Relaxed structures from a DFT study of Mn on In's site at the P core of the 90° Shockley partial in InP (F-43m)

They can include metastable forms and reference structures, such as a clean host or a free molecule. Learned potentials proposed many of the starting structures, and made any amorphous part.

The defect in the dipole's cell (In287MnP288, net moment 4 μB), relaxed in r2SCAN:
576
Lattice="20.4103 -20.5032 0.021 22.9027 20.5032 -0.0398 0 0 16.707" pbc="T T T"
P 16.277 -14.103 0.014
In 18.693 -13.246 0.011
P 11.418 -10.677 0.024
P 21.136 -7.264 0.002
P 28.303 -7.264 0
In 8.952 -6.379 0.016
In 23.546 -6.4 -0.001
In 30.704 -6.429 0.022
P 30.783 -3.867 0.005
P 37.685 -3.912 0.013
P 8.854 -3.819 0.016
In 3.962 -2.983 0.006
In 18.928 -2.99 -0.003
P 19.352 -0.453 -0.008
In 1.106 0.428 0.004
In 8.177 0.42 0.045
P 36.874 2.924 0.002
P 22.069 2.99 -0.013
In 39.286 3.833 -0.016
In 17.376 3.905 -0.008
In 24.49 3.865 -0.015
P 17.438 6.446 0.003
P 24.599 6.42 -0.008
P 31.885 6.355 0.038
In 34.313 7.237 0.001
In 19.832 7.288 -0.006
In 27.022 7.263 -0.001
P 12.649 9.798 -0.015
P 19.84 9.837 0.003
P 27.053 9.825 -0.007
In 15.044 10.638 0.031
In 22.236 10.698 -0.01
In 29.474 10.678 0.008
P 29.441 13.243 -0.015
P 22.181 13.254 -0.014
In 17.389 14.047 0.002
In 24.585 14.105 -0.021
In 19.635 17.501 -0.025
P 3.546 -0.441 0.057
In 31.878 3.773 0.117
P 15.007 13.182 0.086
In 14.549 0.602 0.186
In 33.187 -3.081 0.28
P 33.925 -0.622 0.881
In 12.033 0.604 1.48
P 35.958 -0.566 1.806
P 12.749 -3.726 1.935
In 12.671 -6.31 2.033
P 30.046 -0.498 2.003
In 25.388 0.446 1.989
P 11.424 3.047 2.016
In 6.751 3.901 2.034
In 9.063 7.29 2.03
P 22.844 20.058 2.046
P 17.616 -17.519 2.104
In 20.017 -16.658 2.1
P 19.909 -14.1 2.095
P 27.083 -14.058 2.069
In 15.026 -13.279 2.106
In 22.311 -13.244 2.092
P 15.036 -10.694 2.095
P 22.284 -10.686 2.088
P 29.45 -10.674 2.077
In 31.861 -9.889 2.087
In 10.216 -9.775 2.116
In 17.461 -9.832 2.097
In 24.682 -9.822 2.088
P 31.85 -7.354 2.091
P 17.517 -7.261 2.1
P 24.72 -7.267 2.085
P 10.231 -7.185 2.103
In 19.943 -6.409 2.092
In 27.12 -6.42 2.083
P 27.227 -3.863 2.073
P 5.222 -3.821 2.106
P 20.098 -3.846 2.096
In 36.517 -3.066 2.114
In 22.524 -2.969 2.079
In 29.625 -3.037 2.09
In 7.643 -2.928 2.141
In 15.274 -2.941 2.06
P 15.879 -0.444 2.119
P 22.942 -0.428 2.056
In 4.776 0.433 2.13
In 18.263 0.435 2.101
In 40.823 0.425 2.09
P 4.393 2.978 2.073
P 18.502 2.987 2.081
P 25.708 2.992 2.06
In 35.581 3.691 2.128
In 28.168 3.821 2.071
In 20.899 3.858 2.08
In 13.786 3.953 2.051
P 35.509 6.302 2.073
P 21.003 6.414 2.084
P 28.244 6.389 2.08
P 13.841 6.482 2.082
In 30.682 7.23 2.133
In 16.247 7.273 2.092
In 23.406 7.282 2.082
P 16.245 9.814 2.114
P 23.435 9.84 2.081
P 30.706 9.815 2.096
In 18.636 10.674 2.093
In 25.847 10.696 2.081
P 18.583 13.222 2.095
P 25.811 13.258 2.071
In 20.968 14.096 2.077
In 28.226 14.12 2.076
P 20.836 16.647 2.064
In 23.22 17.514 2.051
In 34.231 -6.52 2.221
P 33.043 2.882 2.249
P 7.238 -0.385 2.254
P 34.178 -3.988 2.401
In 32.361 0.413 2.632
P 12.314 -0.427 3.874
Mn 37.093 0.404 3.948
In 28.833 0.429 4.037
In 11.631 -2.902 4.092
P 26.444 -0.439 4.128
P 39.49 -0.429 4.074
P 14.923 2.982 4.122
P 7.883 3.108 4.144
In 39.227 3.801 4.136
In 10.269 3.955 4.115
P 10.258 6.491 4.121
P 24.438 16.648 4.143
In 19.639 17.573 4.135
P 21.228 -17.523 4.183
In 23.619 -16.659 4.183
P 16.27 -14.125 4.183
P 23.505 -14.105 4.18
In 18.684 -13.262 4.18
In 25.896 -13.247 4.173
P 11.421 -10.686 4.195
P 18.674 -10.696 4.178
P 25.854 -10.697 4.174
In 28.25 -9.866 4.169
In 13.834 -9.777 4.174
In 21.086 -9.837 4.177
P 21.139 -7.275 4.175
P 28.251 -7.327 4.173
P 13.861 -7.189 4.153
In 30.664 -6.586 4.185
In 16.311 -6.372 4.183
In 23.544 -6.405 4.171
In 9.029 -6.254 4.194
P 30.645 -4.066 4.162
P 37.706 -3.884 4.204
P 16.43 -3.805 4.19
P 23.687 -3.847 4.166
P 9.062 -3.643 4.198
In 3.936 -2.995 4.184
In 18.898 -2.97 4.177
In 26.094 -2.985 4.16
P 3.546 -0.45 4.176
P 19.347 -0.434 4.226
In 1.131 0.428 4.155
In 14.714 0.416 4.201
In 21.784 0.439 4.171
P 29.36 2.947 4.182
P 36.84 2.851 4.168
P 22.083 2.989 4.163
In 17.314 3.841 4.163
In 24.505 3.857 4.152
P 31.883 6.343 4.242
P 17.408 6.396 4.179
P 24.615 6.419 4.163
In 34.317 7.225 4.164
In 12.655 7.301 4.169
In 19.804 7.257 4.171
In 27.037 7.277 4.165
P 12.643 9.836 4.173
P 19.827 9.811 4.175
P 27.079 9.847 4.164
In 15.052 10.628 4.21
In 22.223 10.682 4.17
In 29.502 10.724 4.175
P 22.173 13.237 4.163
P 29.507 13.308 4.159
In 17.392 14.075 4.185
In 24.574 14.094 4.157
In 31.866 3.758 4.337
P 15.03 13.163 4.261
In 8.347 0.595 4.372
In 32.934 -3.116 4.477
P 32.264 -0.629 5.114
In 10.866 0.6 5.678
P 30.186 -0.63 5.942
P 36.189 -0.439 6.046
In 40.799 0.414 6.113
In 29.592 -3.122 6.236
In 25.355 0.46 6.243
P 11.431 3.049 6.18
In 20.891 3.845 6.248
In 35.664 3.83 6.237
In 13.823 3.873 6.222
In 28.132 3.852 6.241
P 13.835 6.424 6.239
In 9.066 7.287 6.222
In 23.404 7.269 6.25
P 25.803 13.242 6.243
In 20.969 14.103 6.246
In 28.217 14.099 6.241
P 20.832 16.656 6.221
In 23.217 17.525 6.228
P 22.85 20.072 6.197
P 17.597 -17.527 6.256
In 20.004 -16.669 6.265
P 19.9 -14.108 6.271
P 27.084 -14.062 6.274
In 22.304 -13.253 6.269
In 15.069 -13.232 6.265
P 15.053 -10.661 6.258
P 22.277 -10.693 6.268
P 29.453 -10.672 6.26
In 31.857 -9.864 6.287
In 10.219 -9.778 6.282
In 17.477 -9.82 6.264
In 24.674 -9.829 6.26
P 17.529 -7.258 6.257
P 24.708 -7.275 6.263
P 31.852 -7.326 6.296
P 10.231 -7.187 6.279
In 19.953 -6.407 6.261
In 27.111 -6.446 6.263
In 12.67 -6.312 6.265
P 27.196 -3.893 6.259
P 5.204 -3.848 6.263
P 20.104 -3.849 6.255
P 12.739 -3.722 6.27
In 22.529 -2.977 6.256
In 36.51 -2.973 6.265
In 7.616 -2.941 6.265
In 15.246 -2.922 6.301
P 7.017 -0.441 6.316
P 22.943 -0.437 6.259
In 4.636 0.434 6.29
In 18.12 0.436 6.305
P 4.385 2.987 6.256
P 18.482 2.979 6.254
P 25.688 3.004 6.252
In 6.754 3.894 6.26
P 20.999 6.404 6.257
P 28.234 6.413 6.261
P 35.556 6.397 6.256
In 16.232 7.257 6.269
In 30.669 7.257 6.304
P 16.242 9.802 6.295
P 23.433 9.828 6.255
P 30.701 9.834 6.27
In 18.634 10.66 6.263
In 25.845 10.681 6.252
P 18.59 13.208 6.26
In 34.245 -6.506 6.362
P 15.653 -0.381 6.416
P 33.233 2.929 6.427
P 34.206 -3.965 6.475
In 33.911 0.449 6.782
P 10.566 -0.447 8.051
In 37.356 0.39 8.133
In 29.137 0.435 8.182
In 25.892 -13.2 8.348
P 25.874 -10.652 8.35
In 28.277 -9.814 8.345
P 13.893 -7.234 8.33
P 37.687 -3.917 8.337
P 16.481 -3.845 8.347
P 23.695 -3.837 8.347
In 26.104 -2.958 8.339
In 11.273 -2.923 8.264
P 19.352 -0.453 8.346
P 39.754 -0.451 8.276
P 26.642 -0.431 8.256
In 1.111 0.428 8.349
In 21.761 0.443 8.329
P 36.874 2.93 8.338
P 7.933 2.988 8.326
P 22.069 2.991 8.341
P 29.395 2.976 8.307
P 14.993 3.111 8.337
In 39.288 3.837 8.317
In 10.289 3.907 8.28
In 17.376 3.905 8.346
In 24.489 3.866 8.338
P 10.255 6.45 8.303
P 24.599 6.421 8.346
In 34.311 7.241 8.344
In 12.656 7.26 8.327
In 19.832 7.288 8.347
P 12.649 9.798 8.338
P 27.053 9.825 8.347
In 22.236 10.698 8.343
P 29.441 13.243 8.339
P 22.182 13.253 8.336
In 17.391 14.044 8.342
In 24.585 14.105 8.332
P 24.457 16.661 8.315
In 19.636 17.5 8.318
P 21.219 -17.521 8.356
In 23.611 -16.657 8.362
P 16.278 -14.1 8.36
P 23.511 -14.098 8.357
In 18.694 -13.245 8.36
P 11.417 -10.675 8.377
P 18.674 -10.68 8.358
In 13.842 -9.809 8.353
In 21.087 -9.826 8.355
P 21.137 -7.263 8.355
P 28.307 -7.261 8.353
In 8.952 -6.379 8.37
In 16.334 -6.403 8.351
In 23.547 -6.399 8.352
In 30.708 -6.424 8.373
P 30.79 -3.86 8.359
P 8.854 -3.819 8.37
In 3.963 -2.983 8.359
In 18.928 -2.99 8.35
P 3.549 -0.441 8.411
In 8.177 0.42 8.398
P 17.439 6.446 8.356
P 31.885 6.352 8.39
In 27.022 7.264 8.351
P 19.84 9.837 8.354
In 15.043 10.639 8.382
In 29.474 10.678 8.36
P 15.007 13.184 8.436
In 14.549 0.602 8.54
In 31.882 3.768 8.453
In 33.197 -3.073 8.63
P 33.946 -0.606 9.243
In 12.033 0.605 9.833
P 36.014 -0.625 10.088
P 12.749 -3.726 10.289
In 25.388 0.446 10.34
P 17.624 -17.508 10.443
In 20.032 -16.652 10.447
P 19.911 -14.096 10.446
P 27.083 -14.058 10.423
In 15.03 -13.276 10.45
In 22.315 -13.241 10.444
P 15.036 -10.692 10.448
P 22.285 -10.684 10.441
P 29.449 -10.675 10.43
In 31.86 -9.891 10.44
In 17.462 -9.831 10.448
In 24.684 -9.82 10.441
P 31.847 -7.356 10.444
P 24.722 -7.265 10.438
In 19.944 -6.408 10.445
In 27.122 -6.419 10.436
In 12.671 -6.31 10.387
P 27.229 -3.861 10.426
P 20.098 -3.846 10.449
In 36.521 -3.135 10.449
In 22.524 -2.969 10.431
In 29.628 -3.037 10.441
In 15.274 -2.941 10.414
P 30.052 -0.496 10.353
P 22.942 -0.427 10.409
In 40.848 0.446 10.388
P 4.392 2.978 10.426
P 11.424 3.047 10.369
P 18.501 2.987 10.435
P 25.708 2.993 10.413
In 35.554 3.711 10.424
In 28.168 3.822 10.421
In 6.751 3.9 10.387
In 20.899 3.859 10.434
In 13.786 3.953 10.404
P 35.508 6.312 10.423
P 21.002 6.415 10.438
P 28.243 6.39 10.433
P 13.841 6.482 10.435
In 9.062 7.29 10.384
In 16.247 7.272 10.445
In 23.405 7.282 10.436
P 23.435 9.841 10.435
P 30.706 9.815 10.449
In 18.636 10.673 10.444
In 25.847 10.696 10.434
P 18.583 13.223 10.442
P 25.81 13.258 10.425
In 20.97 14.091 10.428
In 28.226 14.12 10.43
P 20.837 16.645 10.41
In 23.223 17.511 10.402
P 22.852 20.058 10.399
In 10.216 -9.774 10.47
P 17.517 -7.261 10.453
P 10.231 -7.185 10.457
P 5.222 -3.821 10.46
In 7.643 -2.928 10.495
P 15.879 -0.444 10.472
In 4.777 0.433 10.484
In 18.263 0.435 10.455
In 30.681 7.231 10.482
P 16.245 9.815 10.466
In 34.229 -6.53 10.571
P 7.238 -0.385 10.608
P 33.037 2.882 10.601
P 34.17 -3.996 10.754
In 32.363 0.409 10.992
P 12.312 -0.427 12.227
In 37.085 0.423 12.344
In 11.631 -2.902 12.446
P 39.571 -0.436 12.412
In 28.833 0.428 12.386
P 21.228 -17.519 12.537
In 23.622 -16.657 12.537
P 16.275 -14.109 12.535
P 23.505 -14.104 12.533
In 18.694 -13.253 12.534
In 25.897 -13.247 12.527
P 11.421 -10.686 12.549
P 18.676 -10.69 12.532
P 25.854 -10.697 12.528
In 28.25 -9.867 12.522
In 13.835 -9.779 12.528
In 21.088 -9.834 12.53
P 21.14 -7.274 12.528
P 28.249 -7.327 12.526
P 13.861 -7.19 12.507
In 30.663 -6.589 12.538
In 16.311 -6.372 12.536
In 23.545 -6.404 12.524
In 9.029 -6.254 12.548
P 30.643 -4.067 12.515
P 16.43 -3.805 12.544
P 23.687 -3.847 12.518
In 3.937 -2.995 12.538
In 18.898 -2.97 12.53
In 26.093 -2.985 12.512
P 3.545 -0.45 12.531
P 26.444 -0.438 12.48
In 1.132 0.433 12.51
In 21.784 0.439 12.524
P 29.358 2.947 12.534
P 14.923 2.982 12.475
P 22.083 2.989 12.516
P 36.849 2.968 12.503
P 7.883 3.107 12.498
In 17.314 3.842 12.516
In 39.288 3.831 12.486
In 24.505 3.857 12.505
In 10.269 3.955 12.468
P 17.408 6.397 12.533
P 24.614 6.42 12.516
P 10.257 6.49 12.474
In 34.313 7.226 12.519
In 12.655 7.299 12.522
In 19.804 7.259 12.525
In 27.036 7.277 12.518
P 12.642 9.835 12.527
P 19.826 9.813 12.53
P 27.079 9.847 12.517
In 22.222 10.681 12.523
In 29.502 10.724 12.528
P 22.173 13.237 12.517
P 29.507 13.308 12.512
In 17.395 14.052 12.54
In 24.574 14.093 12.511
P 24.437 16.649 12.497
In 19.638 17.529 12.488
P 37.702 -3.899 12.557
P 9.062 -3.643 12.552
P 19.347 -0.434 12.58
In 14.713 0.416 12.555
P 31.88 6.347 12.596
In 15.052 10.623 12.562
P 15.028 13.158 12.614
In 8.346 0.595 12.725
In 31.858 3.766 12.685
In 32.932 -3.123 12.834
P 32.253 -0.635 13.47
In 10.867 0.6 14.032
P 30.175 -0.633 14.297
P 36.131 -0.498 14.496
In 40.808 0.43 14.516
P 11.431 3.05 14.534
P 17.599 -17.519 14.62
In 20.014 -16.665 14.624
P 19.9 -14.106 14.626
P 27.083 -14.063 14.628
In 22.305 -13.252 14.624
In 15.072 -13.234 14.628
P 15.052 -10.663 14.613
P 22.276 -10.693 14.622
P 29.45 -10.675 14.614
In 31.854 -9.871 14.641
In 10.219 -9.779 14.637
In 17.478 -9.821 14.619
In 24.674 -9.83 14.614
P 17.529 -7.258 14.611
P 24.707 -7.276 14.616
P 10.231 -7.188 14.633
In 19.953 -6.407 14.615
In 27.109 -6.448 14.617
In 12.67 -6.312 14.619
P 27.191 -3.895 14.612
P 5.204 -3.848 14.617
P 20.103 -3.849 14.608
P 12.74 -3.722 14.624
In 29.587 -3.127 14.59
In 22.528 -2.977 14.609
In 36.509 -3.042 14.634
In 7.616 -2.941 14.618
P 22.942 -0.437 14.612
In 4.635 0.434 14.645
In 25.354 0.46 14.595
P 4.384 2.987 14.611
P 18.482 2.98 14.608
P 25.688 3.004 14.605
In 20.891 3.845 14.601
In 35.645 3.832 14.643
In 6.753 3.893 14.615
In 13.823 3.873 14.576
In 28.132 3.852 14.597
P 13.835 6.424 14.593
P 20.998 6.405 14.61
P 28.233 6.413 14.615
P 35.557 6.396 14.61
In 9.064 7.285 14.576
In 16.232 7.256 14.623
In 23.404 7.269 14.604
P 16.241 9.802 14.65
P 23.433 9.829 14.609
P 30.701 9.834 14.624
In 18.634 10.66 14.62
In 25.845 10.681 14.605
P 18.589 13.209 14.623
P 25.802 13.242 14.597
In 20.969 14.099 14.603
In 28.217 14.099 14.595
P 20.831 16.656 14.582
In 23.219 17.522 14.583
P 22.849 20.072 14.55
P 31.845 -7.334 14.651
In 34.239 -6.524 14.718
In 15.246 -2.922 14.655
P 7.017 -0.441 14.67
In 18.12 0.436 14.658
In 30.667 7.259 14.661
P 34.192 -3.985 14.832
P 15.653 -0.381 14.77
P 33.22 2.934 14.782
In 33.844 0.454 15.17
P 10.566 -0.447 16.405
In 29.13 0.434 16.542
In 11.274 -2.924 16.618
P 26.637 -0.432 16.609
In 37.339 0.376 16.572
In 10.289 3.907 16.634
P 21.217 -17.522 16.715
In 23.61 -16.658 16.718
P 23.509 -14.099 16.712
In 25.891 -13.202 16.702
P 18.673 -10.682 16.713
P 25.873 -10.653 16.704
In 13.843 -9.81 16.709
In 21.086 -9.827 16.71
In 28.276 -9.816 16.7
P 13.893 -7.235 16.684
In 16.334 -6.403 16.705
P 16.481 -3.845 16.701
P 23.694 -3.838 16.7
In 26.102 -2.96 16.694
P 39.744 -0.451 16.651
In 21.761 0.443 16.683
P 7.933 2.988 16.68
P 29.394 2.975 16.662
P 14.993 3.111 16.69
P 10.255 6.449 16.657
In 12.656 7.26 16.681
P 24.456 16.661 16.67
